DFT results

Formula	Space group	Method	K_0 [GPa]
GeSnO3	Pm-3m	PBEsol	169
alpha-magnesium dichloride	-	PET-MAD-S 1.6+D3(BJ) (machine-learned potential)	23
AuZn3	P-6m2	WC	125
CaPbTi2O6	Pmm2	MACE-MPA-0 (machine-learned potential)	78